Calculated properties

Formula & Space group & experiment & Functional & Result \\
\hline
Cr2Sn3O8(P2O7)2 & P-1 & - & r2SCAN+rVV10 & density 3.74 g cm⁻³; energy above the convex hull of competing phases 15 meV/atom; energy of cohesion 5.14 eV per atom \\
Ti4Ni3Pd9 & P-6m2 & - & r²SCAN & density 9.83 g cm⁻³; energy above the convex hull of competing phases 39 meV/atom; energy of cohesion 4.92 eV per atom; DOS at E_F 0.25 per eV per atom \\
Cs2CoO4 & Pnma & - & r²SCAN & density 4.42 g cm⁻³; energy of cohesion 3.71 eV per atom \\
ZrTc4Ge2 & Cmmm & - & r²SCAN & density 9.23 g cm⁻³; energy above the convex hull of competing phases 81 meV/atom; energy of cohesion 5.81 eV per atom; DOS at E_F 0.56 per eV per atom \\
rock-salt SnS & Fm-3m & SnS (Pnma): cohesive energy 682 kJ/mol (heats of formation); SnS (orthorhombic, Pnma): density 5.22 g/cm³ (298 K) & r2SCAN+rVV10 & density 5.19 g cm⁻³; energy above the convex hull of competing phases 90 meV/atom; energy of cohesion 3.70 eV per atom; DOS at E_F 0.01 per eV per atom \\
GaTa52Se27 & I4 & - & r2SCAN+D4 & density 9.73 g cm⁻³; energy above the convex hull of competing phases 73 meV/atom; DOS at E_F 0.63 per eV per atom \\
Y2Pt & Pnma & - & r²SCAN & density 8.20 g cm⁻³; energy above the convex hull of competing phases -18 meV/atom; energy of cohesion 5.64 eV per atom; DOS at E_F 0.93 per eV per atom \\
CsScTe2 & C2/c & - & r²SCAN & density 3.88 g cm⁻³; energy of cohesion 3.70 eV per atom \\
Mg6B14O26(SO4) & R3 & - & r²SCAN & density 2.94 g cm⁻³; energy above the convex hull of competing phases 66 meV/atom; energy of cohesion 6.22 eV per atom \\
NiGe(OH)6 & P2_1 & - & r2SCAN+U & density 3.85 g cm⁻³; energy above the convex hull of competing phases -14 meV/atom \\
MoSiSb & P4/nmm & - & r²SCAN & density 7.77 g cm⁻³; energy above the convex hull of competing phases 175 meV/atom; energy of cohesion 4.39 eV per atom; DOS at E_F 0.62 per eV per atom \\
NiAs-type magnesium selenide & - & MgSe (phase not stated): density 4.21 g/cm³, cohesive energy 662 kJ/mol (heats of formation) & r²SCAN & density 4.19 g cm⁻³; energy above the convex hull of competing phases 25 meV/atom; energy of cohesion 3.57 eV per atom \\
Ta55Sb8Se10 & C2 & - & r²SCAN & density 13.85 g cm⁻³; energy above the convex hull of competing phases 128 meV/atom; energy of cohesion 6.80 eV per atom; DOS at E_F 0.54 per eV per atom \\
Ni4Cu4Bi3Sb & Fm-3m & - & r²SCAN & density 10.30 g cm⁻³; energy above the convex hull of competing phases 69 meV/atom; energy of cohesion 3.61 eV per atom; DOS at E_F 0.60 per eV per atom \\
β-sodium metavanadate & - & density 2.92 g/cm³ (β, metamunirite, calculated from unit cell, X-ray) & r²SCAN & density 2.82 g cm⁻³; energy above the convex hull of competing phases 59 meV/atom; energy of cohesion 5.30 eV per atom \\
Na3OI & Pm-3m & - & r²SCAN & density 3.46 g cm⁻³; energy above the convex hull of competing phases -1 meV/atom; energy of cohesion 2.89 eV per atom \\
LaCo5Si3 & Cmcm & - & r²SCAN & density 6.80 g cm⁻³; energy above the convex hull of competing phases 20 meV/atom; energy of cohesion 5.08 eV per atom; DOS at E_F 0.40 per eV per atom \\
V2Ag6C & P-3m1 & - & r²SCAN & density 9.24 g cm⁻³; energy above the convex hull of competing phases 67 meV/atom; energy of cohesion 3.91 eV per atom; DOS at E_F 0.43 per eV per atom \\
Al13AsP10S3 & P3 & - & r2SCAN+rVV10 & density 2.45 g cm⁻³; energy above the convex hull of competing phases 22 meV/atom; energy of cohesion 4.37 eV per atom \\
Heusler ScAu2Al & - & - & r²SCAN & density 11.01 g cm⁻³; energy of cohesion 4.35 eV per atom; DOS at E_F 0.44 per eV per atom \\
ZnFe2(SeO4)4 & P-1 & - & r2SCAN+U & density 3.25 g cm⁻³; energy above the convex hull of competing phases 29 meV/atom \\
Sc3AlC3 & Pnma & - & r²SCAN & density 3.68 g cm⁻³; energy above the convex hull of competing phases 22 meV/atom; energy of cohesion 6.10 eV per atom \\
ThScAl & I4/mmm & - & r²SCAN & density 6.47 g cm⁻³; energy above the convex hull of competing phases 71 meV/atom; energy of cohesion 4.77 eV per atom; DOS at E_F 0.96 per eV per atom \\
V4TcRu & Cmmm & - & r²SCAN & density 8.38 g cm⁻³; energy of cohesion 5.60 eV per atom; DOS at E_F 0.593 per eV per atom \\